DFT results

crystal  case  functional  remark  O 1s core-level binding energy (CLBE, from the surface's pre-adsorption vacuum level, aligned to one measured peak) [eV]  O 1s core-level shift with respect to the substrate line [eV]
fluorinated m-HfO2(001) with 7.6 bridging F/nm²  surface O atom (bonded to 2 Hf, and to Ti of the adsorbate; 0.2 Å below the adsorbate-free surface's top heavy atom) beside intact adsorbed TiCl4, adsorbate coverage of 0.95 per nm²  HSE06 ΔSCF on r²SCAN+rVV10 geometries  its lab check passed, but had no case like this; one of several forms of this termination; the surface is metastable, as it has a lower form  536.71  0.23